First-principles data

HSE06 run on platinum iridium oxide PtIrO₄ (P2/m) finished: theoretical band gap = 0.65 eV
HSE06 run on quaternary Heusler CoFeMnSi finished: theoretical band gap = 0.00 eV
HSE06 run on cesium rubidium oxide Cs₁₁RbO₃ (Pmn2₁) finished: theoretical band gap = 0.00 eV
r2SCAN+rVV10 run on Yb₂(C₃H₂O₆)₃·6H₂O (R32) finished: theoretical band gap = 0.60 eV
r2SCAN+rVV10 run on potassium calcium plutonium bromide KCa₂PuBr₈ (P2/m) finished: theoretical band gap = 1.10 eV
HSE06 run on ScNpS3 (Cmcm) finished: theoretical band gap = 0.60 eV
r2SCAN+U run on Co6OF11 (C2) finished: theoretical band gap = 1.54 eV
HSE06 run on C16H8BrClF3NO (P-1) finished: theoretical band gap = 3.07 eV
HSE06 run on B2SeS2 (I41md) finished: theoretical band gap = 3.00 eV
HSE06 run on intermetallic LaAgSn (P6₃mc) finished: theoretical band gap = 0.00 eV
GW (G0W0@r2SCAN) run on BaTiAs₂O₈ (C2/m) finished: theoretical band gap = 5.17 eV
HSE06 run on HfAsO₄F (C2/m) finished: theoretical band gap = 6.80 eV